Calculated properties

## I-42d CuBS2(101)/Fm-3m strontium oxide (100)
r2SCAN+rVV10 with HSE06 band edges results
valence band offset of the film with respect to the substrate: 1.17 eV
conduction band offset of the film with respect to the substrate: -0.865 eV

## Fd-3m cobalt chromite (111)/4H silicon carbide (10-10)
r2SCAN+rVV10 with HSE06 band edges results
valence band offset of the film with respect to the substrate: -0.755 eV
conduction band offset of the film with respect to the substrate: -0.0432 eV

## R-3m TlErS2(0001)/R-3m RbErS2(0001)
r2SCAN+rVV10 with HSE06 band edges results
remark: 4f levels left out
valence band offset of the film with respect to the substrate: 1.23 eV
conduction band offset of the film with respect to the substrate: -0.122 eV

## F-43m InAs(110) on I-42d CdGeAs2(101)
r2SCAN+rVV10 with HSE06 band edges results
valence band offset of the film with respect to the substrate: -0.322 eV
conduction band offset of the film with respect to the substrate: -0.485 eV

## F-43m silicon carbide (110)/Ama2 Sr2SnS4(100)
r2SCAN+rVV10 with HSE06 band edges results
valence band offset of the film with respect to the substrate: 1.17 eV
conduction band offset of the film with respect to the substrate: -0.196 eV

## F-43m indium phosphide (100)/P63/mmc lanthanum fluoride selenide (10-10)
r2SCAN+rVV10 with HSE06 band edges results
valence band offset of the film with respect to the substrate: 0.0847 eV
conduction band offset of the film with respect to the substrate: -0.981 eV

## P4/nmm tungsten trioxide (001)/Pnma strontium carbonate (101)
r2SCAN+rVV10 with HSE06 band edges results
valence band offset of the film with respect to the substrate: -1.12 eV
conduction band offset of the film with respect to the substrate: -5.85 eV

## Pm-3m barium zirconate (100)/I4/mmm Ba2ZnN2(001), coincidence cell 3
r2SCAN+rVV10 with HSE06 band edges results
valence band offset of the film with respect to the substrate: -2.09 eV
conduction band offset of the film with respect to the substrate: 1.40 eV